Simulation summary

[r2SCAN meta-GGA] amorphous-phase InGaZnO4, O atom (bonded to 2 In and 1 Zn; 3.80 Å from the defect) at interstitial H (charge +1; as a hydroxyl; nearest metals Ga at 2.3 Å, Ga at 2.4 Å, Zn at 2.6 Å, Zn at 2.6 Å and Ga at 2.9 Å) (remark: such values missed their lab check; a learned potential made the glass): quadrupole coupling C_Q of ¹⁷O = 3.53 MHz, field-gradient asymmetry η = 0.39